First-principles data

Cu2CdPbO2Te2 (space group Fmm2), at 2 GPa
functional: PBEsol
remark: without LO-TO splitting
highest Γ-point phonon frequency: 487 cm-1

lonsdaleite (C), relaxed from the hexagonal diamond structure
functional: rev-vdW-DF2
remark: without LO-TO splitting
highest Γ-point phonon frequency: 1297 cm-1
measured: C (diamond, Fd-3m): highest zone-centre phonon 1332 cm⁻¹ (single crystal, T2g, Raman)

HfSc3Ni2 (space group Fmm2)
functional: HSE06
remark: without LO-TO splitting
highest Γ-point phonon frequency: 220 cm-1

Hg2Cd3 (space group C2/m)
functional: r2SCAN
remark: doubtful: it relaxed to a cell whose proportions differ from the given one's by over 8%; without LO-TO splitting
highest Γ-point phonon frequency: 146 cm-1

SrCaPtCu (space group F-43m)
functional: PET-MAD-S 1.6 (machine-learned potential)
remark: without LO-TO splitting
highest Γ-point phonon frequency: 181 cm-1

Mn3V2O8 (space group P-1), in the Zn3V2O8 lattice
functional: PBEsol
remark: without LO-TO splitting
highest Γ-point phonon frequency: 815 cm-1

SrBi2O4 (space group R-3m), +4.5% [11-20] uniaxial strain, lateral dimensions fixed
functional: HSE06+D3(BJ)
remark: without LO-TO splitting
highest Γ-point phonon frequency: 715 cm-1

La2TaNb3Rh4 (space group C222)
functional: PBEsol
remark: without LO-TO splitting
highest Γ-point phonon frequency: 267 cm-1